Simulation summary

## CaTh2Ge2 [P4/mbm], (100) surface, another cut
DFT (r2SCAN) results
E<sub>surf</sub>: 1.06 J/m^2

## Cu<sub>2</sub>Be<sub>3</sub>B [No. 166], (11-23) face
DFT (PBEsol) results
work function Φ: 4.73 eV

## LaRuSi<sub>3</sub> [No. 107]
DFT (r2SCAN) results
total magnetic moment per atom: 0.00 μB/atom

## Sc<sub>5</sub>Hf<sub>5</sub>C<sub>2</sub>N<sub>8</sub> [No. 65]
DFT (r2SCAN) results
shear modulus: 190 GPa
E-modulus: 452 GPa

## trirutile Cr<sub>2</sub>WO<sub>6</sub>, (110) face
DFT (r2SCAN) results
ionisation energy: 6.50 eV

## Rh<sub>4</sub>Pd<sub>2</sub>Be<sub>5</sub> [No. 139]
DFT (r2SCAN) results
enthalpy of formation: -0.59 eV/atom

## GdIn13Se21 [P3]
r2SCAN+rVV10 results
density: 5.95 g/cm3
ΔE vs. competing phases: 30 meV/atom
cohesive energy: 3.48 eV/atom

## Zr<sub>2</sub>TiGeO<sub>8</sub> [No. 82]
hybrid DFT (HSE06) results
calculated energy gap: 4.92 eV

## BaY<sub>2</sub>Sc<sub>2</sub>Ru<sub>2</sub>Sn [No. 63]
r2SCAN+rVV10 results
density: 5.92 g/cm3
ΔE vs. competing phases: 48 meV/atom
cohesive energy: 5.06 eV/atom
DOS(E<sub>F</sub>): 0.49 per eV per atom

## HfRuTe [No. 216]
r2SCAN+rVV10 results
enthalpy of formation: -0.72 eV/atom

## ReCo [No. 187]
DFT (r2SCAN) results
density: 15.86 g/cm3
ΔE vs. competing phases: 183 meV/atom
cohesive energy: 5.96 eV/atom
DOS(E<sub>F</sub>): 0.74 per eV per atom

## PbSiO4 [I41/amd], (112) surface
DFT (r2SCAN) results
E<sub>surf</sub>: 0.89 J/m^2